Crystal  Space group  Method  Calculated bandgap [eV]
La2FeN3  Immm  HSE06 hybrid DFT  0.86
Na2LiRhH4  Cmcm, no. 63  r2SCAN meta-GGA  0.92